Compound & System & Theory & Remark & Thermochemical threshold E_th(0 K) [eV] \\
\hline
gas-phase dissociative electron attachment e⁻ + C3H6 → allyl + H⁻ & parent molecule: propene, allyl: allyl radical & B2GP-PLYP-D3(BJ)//ωB97X-D3(BJ) & not checked against measurements & 3.14 \\